First-principles data

AlN$_4$Sc$_2$Y (space group Cm, no. 8), constrained to the Sc$_2$InAlN$_4$ lattice by GGA-PBE (remark: doubtful: the gap is so narrow that the bands may be inverted) -> hole effective mass (harmonic mean over directions) 0.439 m0
CsKO (space group F-43m, no. 216) by LDA -> hole effective mass (harmonic mean over directions) 2.010 m0, elastic constant C$_{11}$ 73.61 GPa, elastic constant C$_{12}$ 14.13 GPa, elastic constant C$_{44}$ -0.75 GPa
Cd$_4$SeTe$_3$ (space group P3m1, no. 156), +2% isotropic strain within the (0001) plane by r2SCAN+rVV10 -> hole effective mass (harmonic mean over directions) 0.229 m0
ScGaO3 (space group C2/m), -2% uniaxial strain along [100] by GGA-PBE (remark: doubtful) -> hole effective mass (harmonic mean over directions) 1.323 m0
luzonite-type Ga$_3$InN$_4$ by GGA-PBEsol -> hole effective mass (harmonic mean over directions) 0.278 m0, VRH shear modulus G 87.55 GPa, VRH Young's modulus 224.4 GPa, elastic constant C$_{11}$ 239.8 GPa, elastic constant C$_{12}$ 137.3 GPa
InGaScAlO6 (space group R3), -1% uniaxial strain along [0001] by GGA-PBEsol (remark: doubtful) -> hole effective mass (harmonic mean over directions) 2.314 m0
Br$_3$CuLi$_2$ (space group P-3m1, no. 164) by AM05 (remark: doubtful) -> hole effective mass (harmonic mean over directions) 1.501 m0
AlNb$_2$O$_8$Sc (space group C222, no. 21), (010) plane strained biaxially by +3.6%, remaining dimensions unchanged by GGA-PBEsol (remark: doubtful) -> hole effective mass (harmonic mean over directions) 1.778 m0
Pb$_3$S$_3$Se$_2$Zn$_2$ (space group R3m, no. 160), constrained to the Cd$_3$Zn$_2$S$_3$Se$_2$ lattice by revTPSS (remark: doubtful: a control may not isolate what it is meant to, or may not be quite as described) -> hole effective mass (harmonic mean over directions) 0.659 m0
willemite-II silicon nitride (space group I-43d, no. 220), -3% isotropic strain within the (110) plane by GFN1-xTB (tight binding) (remark: doubtful) -> hole effective mass (harmonic mean over directions) 2.221 m0
GeO$_6$Pb$_2$Zr (space group I4mm, no. 107), 100% unlike-species pairs, Amm2 ordering by vdW-DF-cx (remark: doubtful) -> hole effective mass (harmonic mean over directions) 0.500 m0
Ba$_2$NbO$_6$Sc (space group Amm2, no. 38) by GGA-PBEsol (remark: doubtful) -> hole effective mass (harmonic mean over directions) 1.630 m0
Zr4S7Se (space group P3m1) by PBE+D3(BJ) -> hole effective mass (harmonic mean over directions) 0.304 m0
t-hafnium oxide, at a pressure of 8 GPa by GGA-PBEsol -> hole effective mass (harmonic mean over directions) 1.008 m0
Cd$_3$Na$_2$Te$_4$ (space group P-43m, no. 215) by PBE+D3(BJ) -> hole effective mass (harmonic mean over directions) 0.280 m0, VRH shear modulus G 2.21 GPa, VRH Young's modulus 6.48 GPa, elastic constant C$_{11}$ 40.05 GPa, elastic constant C$_{12}$ 26.75 GPa
cubic rubidium telluride by GGA-PBEsol (remark: doubtful) -> hole effective mass (harmonic mean over directions) 2.162 m0
GeS$_5$Se$_3$Sn$_3$ (space group Pm, no. 6) by r²SCAN -> hole effective mass (harmonic mean over directions) 0.659 m0
Ga$_4$S$_2$SeTe, 2D sheet by r2SCAN+D3(BJ) -> hole effective mass (harmonic mean over directions) 0.212 m0
GeO$_8$Si$_2$Sn (space group Pm, no. 6) by r²SCAN -> hole effective mass (harmonic mean over directions) 1.384 m0
scandium niobate (space group P-4m2, no. 115) by GGA-PBE -> hole effective mass (harmonic mean over directions) 1.429 m0
BrCl$_5$Cs$_2$Pb$_2$ (space group Cmmm, no. 65) by GGA-PBE -> hole effective mass (harmonic mean over directions) 0.184 m0
S$_5$TeZn$_6$ (space group Cm, no. 8), ε_[100] = +1%, uniaxial by GGA-PBE -> hole effective mass (harmonic mean over directions) 0.314 m0, E$_{strained}$ − E$_{unstrained}$ 0.518 meV/atom, tension-positive uniaxial stress 0.815 GPa
Mo$_2$S$_3$Se$_5$W$_2$ (space group P3m1, no. 156), -1% isotropic strain within the (0001) plane by PBE+D3(BJ) -> hole effective mass (harmonic mean over directions) 1.061 m0, E$_{strained}$ − E$_{unstrained}$ 3.059 meV/atom, average of the two in-plane principal stresses (tension taken as positive) -2.551 GPa
NbO$_5$Ta (space group Cm, no. 8), (001) plane strained biaxially by -2.25%, remaining dimensions unchanged by r²SCAN -> hole effective mass (harmonic mean over directions) 1.299 m0, average of the two in-plane principal stresses (tension taken as positive) -7.353 GPa